Q: What does hybrid DFT (HSE06) give for RbCeAgSe3 (space group No. 63)?
A: The calculated electronic band gap is 1.58 eV.

Q: What does hybrid DFT (HSE06) give for Rb2KNi2F7 (space group No. 139)?
A: The calculated electronic band gap is 6.26 eV.

Q: What does DFT (r2SCAN) give for HfTiN (space group No. 31)?
A: The Re εr at 633 nm wavelength is 5.4 and the imaginary permittivity ε″ at 633 nm is 17.

Task: estimate the DFT (r2SCAN) result for Hf3Rh4Zn (space group P4/mmm).
Answer: Hf 5d PDOS per atom integrated over occupied states 2.9, DOS-weighted average of E − EF over occupied Hf 5d states -3.49 eV, Rh 4d PDOS per atom integrated over occupied states 8.4, DOS-weighted average of E − EF over occupied Rh 4d states -3.34 eV, Zn 3d PDOS per atom integrated over occupied states 10 and DOS-weighted average of E − EF over occupied Zn 3d states -7.39 eV

Q: What does DFT (r2SCAN) give for ZnIn6Sn2 (space group No. 12)?
A: The Fermi-level DOS projected onto Zn 3d orbitals (per eV per Zn atom) is 0.008, the Fermi-level DOS projected onto In 5s orbitals (per eV per In atom) is 0.13, the Fermi-level DOS projected onto In 5p orbitals (per eV per In atom) is 0.30, the Fermi-level DOS projected onto Sn 5s orbitals (per eV per Sn atom) is 0.077 and the Fermi-level DOS projected onto Sn 5p orbitals (per eV per Sn atom) is 0.42.

Task: estimate the DFT (r2SCAN) result for Ca2Rh3Al (space group No. 166).
Answer: mean Bader charge on calcium atoms 1.31 e, mean Bader charge on rhodium atoms -1.38 e and mean Bader charge on aluminum atoms 1.51 e

Q: What does DFT (r2SCAN) give for HoZn3P3 (space group No. 194)?
A: The first-neighbor distance r(Zn–P) is 2.29 angstrom and the first-neighbor distance r(Ho–P) is 2.82 angstrom.

Task: estimate the DFT (r2SCAN) result for SrIn4 (space group No. 63).
Answer: maximum ρλ over the transport axes 18.5 ×10⁻¹⁶ Ω m²

Q: What does hybrid DFT (HSE06) give for Tl3Sm2ErSe6 (space group C2/m) (remark: 4f levels left out)?
A: The calculated electronic band gap is 1.69 eV.

Task: estimate the DFT (r2SCAN) result for SrCa2In2Ge (space group No. 63).
Answer: atomic volume 30.4 Å³/atom

Task: estimate the r2SCAN+rVV10 result for K2NaCdCl5 (space group No. 36).
Answer: first-neighbor distance r(Na–Cl) 2.56 angstrom, first-neighbor distance r(Cd–Cl) 2.58 angstrom and first-neighbor distance r(K–Cl) 3.00 angstrom

Q: What does DFT (r2SCAN) give for Li2BeH4 (space group P21/c)?
A: The mean Bader charge on lithium atoms is 0.89 e, the mean Bader charge on beryllium atoms is 1.62 e and the mean Bader charge on hydrogen atoms is -0.85 e.

Q: What does hybrid DFT (HSE06) give for NaAgCl3 (space group R-3c)?
A: The calculated electronic band gap is 0.00 eV.

Task: estimate the DFT (r2SCAN) result for the 57Fe Mössbauer effect in Ta2FePtSn2 (space group No. 122).
Answer: chemical isomer shift of Fe relative to metallic α-iron -0.07 mm/s, Mössbauer quadrupole splitting of iron 0.13 mm/s, principal component of the electric field gradient at the iron site 0.79 ×10²¹ V/m² and EFG asymmetry parameter η at the Fe site 0.00

Q: What does DFT (r2SCAN) give for InMo3Se3 (space group P63/m)?
A: The C11 is 39.8 GPa, the C12 is 20.9 GPa, the C13 is 20.9 GPa, the C33 is 242 GPa and the C44 is 17.6 GPa.

Q: What does DFT (r2SCAN) give for Sr3Ca4Sn3N2 (space group Cmmm)?
A: The Sn 5s PDOS per atom integrated over occupied states is 1.7, the DOS-weighted average of E − EF over occupied Sn 5s states is -6.88 eV, the Sn 5p PDOS per atom integrated over occupied states is 3.8, the DOS-weighted average of E − EF over occupied Sn 5p states is -1.53 eV, the N 2p PDOS per atom integrated over occupied states is 4.9 and the DOS-weighted average of E − EF over occupied N 2p states is -1.80 eV.

Q: What does r2SCAN+rVV10 give for ordered Rb1.5K0.5PdAs (space group No. 6)?
A: The first-neighbor distance r(Pd–As) is 2.43 angstrom, the first-neighbor distance r(Rb–As) is 3.40 angstrom, the first-neighbor distance r(K–As) is 3.42 angstrom and the first-neighbor distance r(Rb–K) is 3.46 angstrom.

Q: What does r2SCAN+rVV10 give for Ca2ErPaSb4 (space group No. 10)?
A: The ΔEf is -1.09 eV per atom.

Q: What does r2SCAN+rVV10 give for LaHBrCl (space group No. 160)?
A: The atomic volume is 24.0 Å³/atom.

Q: What does hybrid DFT (HSE06) give for Fr2Bi2O5 (space group No. 1)?
A: The calculated electronic band gap is 3.12 eV.

Task: estimate the r2SCAN+rVV10 result for Tl4HfTe4 (space group No. 148).
Answer: B/G 2.43, longitudinal wave speed cL 2.24 km s⁻¹, transverse elastic wave velocity vt 1.15 km s⁻¹, Debye-averaged speed of sound 1.29 km s⁻¹, TD 120 K and theoretical minimum κL 0.25 W/(m·K)

Q: What does r2SCAN+rVV10 give for GdCuSnTe3 (space group No. 63)?
A: The Gd-projected spin moment magnitude from a calculation with spin-orbit coupling is 7.00 μB.

Task: estimate the r2SCAN+rVV10 result for K3Np2PuTe6 (space group C2/m).
Answer: first-neighbor distance r(Pu–Te) 3.16 angstrom, first-neighbor distance r(Np–Te) 3.17 angstrom and first-neighbor distance r(K–Te) 3.50 angstrom

Task: estimate the r2SCAN+rVV10 result for RbKSiTe2S (space group No. 12).
Answer: first-neighbor distance r(Si–S) 2.20 angstrom, first-neighbor distance r(Si–Te) 2.45 angstrom, first-neighbor distance r(K–Te) 3.45 angstrom and first-neighbor distance r(Rb–Te) 3.62 angstrom

Task: estimate the r2SCAN+U result for Ba2LaFe2O7 (space group No. 139).
Answer: unscreened free-electron (Drude) plasma energy 1.98 eV, lowest unscreened intraband plasma energy over electric-field directions 0.18 eV, lowest volume plasmon energy Ep 1.19 eV, onset of interband transitions 0.40 eV, width of the transparency window above the plasmon 0.90 eV and solar absorptance at zero transmittance 77 %

Task: estimate the r2SCAN + spin-orbit coupling result for Cs2Pb2Si2O7 (space group No. 164).
Answer: spin-splitting energy ΔE (VB) 0.00 meV, k-linear spin-splitting coefficient of the valence band 0.00 eV Å, spin-orbit-induced spin splitting in the conduction band 0.00 meV and conduction-band spin-splitting coefficient α 0.00 eV Å

Task: estimate the DFT (r2SCAN) result for CuCoS4 (space group No. 10).
Answer: mean Bader charge on copper atoms 0.67 e, mean Bader charge on cobalt atoms 0.77 e and mean Bader charge on sulfur atoms -0.36 e

Task: estimate the DFT (r2SCAN) result for SrRh5P2 (space group No. 71) (remark: metallic, and in good metals electrons carry most of the heat).
Answer: B/G 2.61, longitudinal wave speed cL 5.36 km s⁻¹, transverse elastic wave velocity vt 2.70 km s⁻¹, Debye-averaged speed of sound 3.03 km s⁻¹, TD 360 K and theoretical minimum κL 0.95 W/(m·K)

Task: estimate the r2SCAN+rVV10 result for CuZnSn2As4 (space group I-4).
Answer: absorptive part of the interband relative permittivity at 0.5 eV 1.9, absorptive part of the interband relative permittivity at 0.75 eV 6.4, absorptive part of the interband relative permittivity at 1 eV 11, absorptive part of the interband relative permittivity at 1.25 eV 5.6, absorptive part of the interband relative permittivity at 1.5 eV 3.7 and absorptive part of the interband relative permittivity at 2 eV 9.0

Task: estimate the DFT (r2SCAN) result for Ir6GaAl5 (space group No. 65).
Answer: density of states at the Fermi energy 0.20 per eV per atom

Task: estimate the hybrid DFT (HSE06) result for Li3Sc3USe8 (space group No. 166).
Answer: calculated minimum direct band gap 1.83 eV

Task: estimate the DFT (r2SCAN) result for Ti5Mn4Al (space group P4/mmm).
Answer: ΔEf -0.20 eV per atom